- CrB-type LaGa, (100) facet, thickness t = 4.5 Å: r²SCAN mean nearest-neighbor separation 2.768 angstrom, z_max − z_min of the slab's atomic positions 2.691 angstrom, minimum atomic pair distance r_min 2.542 angstrom
- NbNi₂ (P6₃/mmc, No. 194), neutral vacant Ni site (site 1 of 2), Ni-rich case, periodic cell with 36 atoms: HSE06 (remark: doubtful: it includes the strain energy of another functional's geometry) defect formation energy 1.27 eV